Computed values

With harmonic transition-state theory on RPBE//rev-vdW-DF2, we obtain for the decomposition of surface-bound Mo(C2H5)Br3 to surface-bound Mo(C2H4)Br3 and hydrogen adatom on Mo(110) a log10 of the forward rate constant in s⁻¹ (200 °C) of 5.5, a log10 of the forward rate constant in s⁻¹ (300 °C) of 6.8, a log10 of the forward rate constant in s⁻¹ (400 °C) of 7.7 and a log10 of the backward rate constant in s⁻¹ (300 °C, per site at unit coverages) of 1.4.

Calculations on Sn(NMe2)4 adsorbed on fluorinated β-Ga2O3(010), with 2.9 terminal F and 8.7 bridging F per nm² (undissociated, 0.73 molecules/nm²) with ωB97M-V//r2SCAN+rVV10 (remark: not checked against measurements; the surface is metastable, as it has a lower form) yield an adsorption energy (negative if bound) of -3.90 eV.

Calculations on O3 adsorbed on hydroxylated α-Al2O3(0001), with 15.3 bridging OH per nm² (coverage 0.73 per nm², intact) with r2SCAN+rVV10 (remark: not checked against measurements; the gap nearly closes, so it's sensitive to the cell and method) yield an adsorption energy (negative if bound) of -0.46 eV.

With DFT (r2SCAN), we obtain for an O atom (neighbours Zn at 1.96 Å (which has 4 O), In at 2.17 Å (6 O), In at 2.26 Å (6 O), In at 2.28 Å (6 O)) in amorphous multicomponent oxide with In, Ga and Zn cations in a mole ratio of 5:1:3 (no defects, quench #1) (remark: not checked against measurements; a learned potential made the glass) an initial-state O 1s binding-energy shift (relative to its element's mean in the defect-free film) of 0.05 eV.

Calculations on an O atom (bonded to 3 In; 3.26 Å from the defect) at an O vacancy holding one H (charge +1; as H on metal; the missing O was bonded to 3 In and 1 Zn; nearest metals In at 2.0 Å, In at 2.2 Å, Zn at 2.3 Å, In at 2.4 Å and Zn at 3.2 Å) in amorphous multicomponent oxide with In, Ga and Zn cations in a mole ratio of 4:1:1 with DFT (r2SCAN) (remark: such values missed their lab check; a learned potential made the glass) yield a quadrupole coupling C_Q of ¹⁷O of 6.19 MHz and a field-gradient asymmetry η of 0.58.

With r2SCAN+rVV10 on rescaled rev-vdW-DF2 geometries, we obtain for Ga_Al in RuAl(100) (Al termination, depth 5.8 Å) (remark: the same calculation in rev-vdW-DF2 missed its lab check on pure metals) a substitution energy (Ga taken from gaseous GaH3 minus 3/2 H2, Al returned to solid Al) of -0.82 eV.

With LAK on r2SCAN geometries, we obtain for the metal with the most spin at interstitial H (charge 0; with a neutral H atom or a hole on O) in amorphous multicomponent oxide with In, Ga and Zn cations in a mole ratio of 2:1:2 (remark: a learned potential made the glass; the isotropic part lacks core polarization; such forms are almost never the stable ones; most sites ionize in HSE06) an isotropic ⁶⁷Zn hyperfine coupling (mean over 6 sites where that is Zn) of -33.0 MHz, an isotropic ⁶⁷Zn hyperfine coupling (lowest of 6 sites where that is Zn) of -56.0 MHz, an isotropic ⁶⁷Zn hyperfine coupling (highest of 6 sites where that is Zn) of -12.0 MHz and a scatter (1σ) of the isotropic ⁶⁷Zn hyperfine coupling (over 6 sites where that is Zn) of 23 MHz.

Calculations on F bound to the Si vacancy in cubic Mo3Si (space group Pm-3n) (F in 5-fold Mo coordination) with RPBE on rescaled r2SCAN geometries (remark: not checked against measurements) yield a binding energy of interstitial F to the vacancy (positive if they attract, without zero-point energy) of 3.07 eV and a binding energy of interstitial F to the vacancy (positive if they attract, with zero-point energy from r2SCAN) of 3.09 eV.